Simulation summary

Q: What does transition-state theory on rev-vdW-DF2//r²SCAN+rVV10 give for (tert-butylimido)tris(dimethylamido)tantalum adsorbed on amorphous SiO₂ surface with an OH density of 4.1 nm⁻² (1.45 nm² cell, gas at 10 Pa) (remark: not checked against measurements; one patch of a glass that a learned potential made; the slab has a lower form)?
A: The log10 of the equilibrium fractional coverage by the intact molecule, ignoring reactions (250 °C) is -4.2.

Q: What does transition-state theory on r²SCAN+rVV10 give for HfCl4 adsorbed on a full inhibitor layer of bis(dimethylamino)dimethylsilane (bound by SiMe2(NMe2)2 → SiC6H17N2* + ½ H2; 2.0 per nm²), less one molecule per cell, on clean Mo(110) (1.54 nm² cell, gas at 10 Pa) (remark: not checked against measurements; with estimated vibrations)?
A: The log10 of the equilibrium fractional coverage by the intact molecule, ignoring reactions (250 °C) is 0.0.

Q: What does transition-state theory on optB88-vdW//r²SCAN+rVV10 give for tricarbonyl(trimethylenemethane)ruthenium adsorbed on a full inhibitor layer of aniline (bound by aniline → C6H6N* + H*; 4.5 per nm²) on clean C54-TiSi₂(001) surface (1.57 nm² cell, gas at 10 Pa) (remark: not checked against measurements; the slab has a lower form; with estimated vibrations)?
A: The log10 of the equilibrium fractional coverage by the intact molecule, ignoring reactions (250 °C) is -9.4.

Task: estimate the transition-state theory on optB88-vdW//r²SCAN+rVV10 result for bis(ethylcyclopentadienyl)ruthenium adsorbed on a full inhibitor layer of dichlorodimethylsilane (bound by SiMe2Cl2 + H* → SiC2H6Cl* + HCl; 2.6 per nm²) on NH₂/NH-terminated amorphous Si₃N₄ (4.3 NH₂/nm², 4.3 NH/nm²) (1.16 nm² cell, gas at 10 Pa) (remark: not checked against measurements; one patch of a glass that a learned potential made; the slab has a lower form; with estimated vibrations).
Answer: log10 of the equilibrium fractional coverage by the intact molecule, ignoring reactions (250 °C) -4.6

Task: estimate the transition-state theory on HSE06-D3(BJ)//r²SCAN+rVV10 result for SnCl4 adsorbed on amorphous HfO₂ surface with an OH density of 6.7 nm⁻² (1.19 nm² cell, gas at 10 Pa) (remark: not checked against measurements; one patch of a glass that a learned potential made).
Answer: log10 of the equilibrium fractional coverage by the intact molecule, ignoring reactions (250 °C) 0.0

Task: estimate the transition-state theory on rev-vdW-DF2//r²SCAN+rVV10 result for bis(cyclopentadienyl)cobalt adsorbed on a full inhibitor layer of aniline (bound by aniline → C6H6N* + ½ H2; 5.4 per nm²), less one molecule per cell, on clean Cu(111) (1.48 nm² cell, gas at 10 Pa) (remark: not checked against measurements; with estimated vibrations).
Answer: log10 of the equilibrium fractional coverage by the intact molecule, ignoring reactions (250 °C) -5.9

Q: What does transition-state theory on rev-vdW-DF2//r²SCAN+rVV10 give for bis(ethylcyclopentadienyl)ruthenium adsorbed on a full inhibitor layer of (dimethylamino)trimethylsilane (bound by SiMe3(NMe2) → SiC4H12N* + CH3*; 0.9 per nm²) on unpassivated a-Al₂O₃ slab without adsorbates (1.11 nm² cell, gas at 10 Pa) (remark: not checked against measurements; one patch of a glass that a learned potential made; with estimated vibrations)?
A: The log10 of the equilibrium fractional coverage by the intact molecule, ignoring reactions (250 °C) is -4.4.

Q: What does transition-state theory on optB88-vdW//r²SCAN+rVV10 give for tricarbonyl(trimethylenemethane)ruthenium adsorbed on Cu₂O(100) slab with 5.6 bridge-bonded OH per nm² (native Cu oxide model) (1.43 nm² cell, gas at 10 Pa) (remark: not checked against measurements)?
A: The log10 of the equilibrium fractional coverage by the intact molecule, ignoring reactions (250 °C) is -6.7.

Task: estimate the transition-state theory on r²SCAN+rVV10 result for bis(ethylcyclopentadienyl)ruthenium adsorbed on a full inhibitor layer of bis(dimethylamino)dimethylsilane (bound by SiMe2(NMe2)2 → SiC6H17N2* + ½ H2; 1.9 per nm²) on clean Ru(0001) (1.57 nm² cell, gas at 10 Pa) (remark: not checked against measurements; with estimated vibrations).
Answer: log10 of the equilibrium fractional coverage by the intact molecule, ignoring reactions (250 °C) -7.6

Task: estimate the transition-state theory on HSE06-D3(BJ)//r²SCAN+rVV10 result for MoCl5 adsorbed on amorphous Ta₂O₅ surface with an OH density of 4.7 nm⁻² (1.27 nm² cell, gas at 10 Pa) (remark: not checked against measurements; includes a surface proton's move; one patch of a glass that a learned potential made; the slab has a lower form).
Answer: log10 of the equilibrium fractional coverage by the intact molecule, ignoring reactions (250 °C) 0.0

Q: What does transition-state theory on optB88-vdW//r²SCAN+rVV10 give for MoCl5 adsorbed on a full inhibitor layer of butylphosphonic acid (bound by BuPO3H2 + OH* → PC4H10O3* + H2O; 4.5 per nm²), less one molecule per cell, on hydroxylated (1̄11) surface of monoclinic ZrO₂, with 4.5 bridging OH groups per nm² (1.33 nm² cell, gas at 10 Pa) (remark: not checked against measurements; the reference layer relaxed to a lower form; with estimated vibrations)?
A: The log10 of the equilibrium fractional coverage by the intact molecule, ignoring reactions (400 °C) is -6.7.

Task: estimate the transition-state theory on optB88-vdW//r²SCAN+rVV10 result for tetrakis(dimethylamido)hafnium adsorbed on a full inhibitor layer of acetylacetone (enol) (bound by Hacac → C5H7O2* + ½ H2; 2.7 per nm²), less one molecule per cell, on clean Co(0001) (1.47 nm² cell, gas at 10 Pa) (remark: not checked against measurements; with estimated vibrations).
Answer: log10 of the equilibrium fractional coverage by the intact molecule, ignoring reactions (250 °C) -12.4

Task: estimate the transition-state theory on rev-vdW-DF2//r²SCAN+rVV10 result for Mo(C6H6)2 adsorbed on a full inhibitor layer of butanethiol (bound by BuSH → C4H9* + S* + ½ H2; 2.7 per nm²) on clean W(110) (1.48 nm² cell, gas at 10 Pa) (remark: not checked against measurements; a structure isn't fully relaxed; with estimated vibrations).
Answer: log10 of the equilibrium fractional coverage by the intact molecule, ignoring reactions (250 °C) -6.8

Q: What does transition-state theory on rev-vdW-DF2//r²SCAN+rVV10 give for MoO2Cl2 adsorbed on a full inhibitor layer of trimethoxy(propyl)silane (bound by Si(nPr)(OMe)3 + H* → SiC5H13O2* + CH4O; 1.8 per nm²) on TiN(111) capped by 1 ML O in the next-layer N positions, with one in three O bearing H (1.62 nm² cell, gas at 10 Pa) (remark: not checked against measurements; the adsorbed precursor is ionized, so this holds only at about one per cell; with estimated vibrations)?
A: The log10 of the equilibrium fractional coverage by the intact molecule, ignoring reactions (400 °C) is -8.4.

Q: What does transition-state theory on r²SCAN+rVV10 give for GeCl4 adsorbed on Si(100)-(2×1), with one H on each dimer atom (1.18 nm² cell, gas at 10 Pa) (remark: not checked against measurements)?
A: The log10 of the equilibrium fractional coverage by the intact molecule, ignoring reactions (250 °C) is -9.5.

Q: What does transition-state theory on r²SCAN+rVV10 give for tetrakis(dimethylamido)hafnium adsorbed on a full inhibitor layer of bis(dimethylamino)dimethylsilane (bound by SiMe2(NMe2)2 → SiC6H17N2* + ½ H2; 1.2 per nm²), less one molecule per cell, on bare Pt(111) (1.67 nm² cell, gas at 10 Pa) (remark: not checked against measurements; with estimated vibrations)?
A: The log10 of the equilibrium fractional coverage by the intact molecule, ignoring reactions (250 °C) is 0.0.

Task: estimate the transition-state theory on HSE06-D3(BJ)//r²SCAN+rVV10 result for MoCl5 adsorbed on a full inhibitor layer of bis(dimethylamino)dimethylsilane (bound by SiMe2(NMe2)2 + 2 H* → SiC4H13N* + C2H7N; 2.0 per nm²) on amorphous WO₃ with 4.1 OH/nm² (model of the native oxide on W) (1.46 nm² cell, gas at 10 Pa) (remark: not checked against measurements; one patch of a glass that a learned potential made; other bonds change too; with estimated vibrations).
Answer: log10 of the equilibrium fractional coverage by the intact molecule, ignoring reactions (400 °C) -7.4